Task: estimate the DFT-PBEsol result for TiSiC2 (space group P3m1, No. 156) (under 6 GPa) (remark: without LO-TO splitting).
Answer: highest Γ-point phonon frequency 750 1/cm

Q: What does HSE06+D3 give for In2PbBr6 (space group R3) (remark: without LO-TO splitting)?
A: The highest Γ-point phonon frequency is 230 1/cm.